First-principles data

compound; case; functional; remark; result
an O vacancy with added N near the interface of amorphous Al2O3 on amorphous InGaZnO4; 0.7 Å into the amorphous InGaZnO4 from interface 2; r²SCAN; "one site in one model; a lower structure may be missing; the passivant doesn't stay bonded at the defect; includes a wider rearrangement of the stack; an unsure charge correction; its depth differs with its charge; not checked against measurements"; passivation reaction energy referenced to N2 molecules, with the Fermi level at mid-gap of amorphous InGaZnO4 (negative = exothermic) 1.86 eV
O vacancy with added N near the SiO2/GaN(1-100) interface; 0.7 angstroms inside the SiO2 (amorphous) from interface 1; HSE; "one site in one model; includes a wider rearrangement of the stack; not checked against measurements"; "reaction energy ΔE of passivation by atom exchange with N2 molecules, for a Fermi level in the middle of the GaN band gap (ΔE < 0 if exothermic) 0.52 eV; passivation energy using NH3, liberating 3/2 H2, negative when exothermic, with E_F at gap centre of GaN 1.63 eV"
(V_O + N) near the interface of amorphous SiO2 with overlying orthorhombic HfO2(100); in orthorhombic HfO2, 0.3 Å from interface 1; HISS; "one site in one model; the defect moves or rebonds away from this site; includes a wider rearrangement of the stack; not checked against measurements"; "passivation energy referenced to molecular N2, negative when exothermic, with E_F at mid-gap of orthorhombic HfO2 0.89 eV; passivation reaction energy (negative if exothermic) from NH3, releasing 3/2 H2 (Fermi level at mid-gap of orthorhombic HfO2) 2.11 eV"